Computed values

Q: What does r²SCAN on r²SCAN+rVV10 geometries give for a surface N atom (bonded to H and Si, and to Si of the adsorbate; level with the adsorbate-free surface's top heavy atom) beside the adsorbed product of the step N-H* + SiMe3(NMe2) → N-SiMe3* + HNMe2 on α-cristobalite SiO2(101) with 4.9 NH2 per nm² (coverage 0.61 per nm²) (remark: one of several forms of this termination; the surface is metastable, as it has a lower form; the product may have lower forms)?
A: The atoms-in-molecules (AIM) charge on N in the ground state is -2.00 e and the Bader charge on N in the core-hole state, including the charge of the hole is -1.57 e.

Task: estimate the DD-PBE0 result for an O2 molecule at an interstitial site in amorphous InGaZnO with an In:Ga:Zn ratio of 1:2:1 (at a site beside a void where it rests at charge 0 as a triplet O2 molecule, with O bonded to In at 2.59 Å, and O bonded to In at 2.45 Å) (remark: a learned potential made the glass; not checked against measurements, and a related check on crystals missed; one site in one model).
Answer: (0/-2) thermodynamic transition level below the conduction band edge 1.41 eV

Task: estimate the DFT-HSE06 result for interstitial P in C in Fd-3m (remark: a lower state may be missing; this method missed its lab check on levels).
Answer: photoluminescence linewidth at 300 K for recombination of a conduction-band electron with the defect in charge state +1 0.35 eV

Q: What does DFT-r2SCAN give for a Ru interstitial defect (Ru_i) in wurtzite indium nitride (remark: the spin is unsure; a lower state may be missing)?
A: The number of singly occupied orbitals in the +4 charge state is 2, the number of singly occupied orbitals in the +3 charge state is 1, the number of singly occupied orbitals in the +2 charge state is 0.0, the Ru site-projected magnetic moment inside the PAW augmentation sphere, defect charge +4 is 1.18 μ_B and the Ru site-projected magnetic moment inside the PAW augmentation sphere, defect charge +3 is 0.66 μ_B.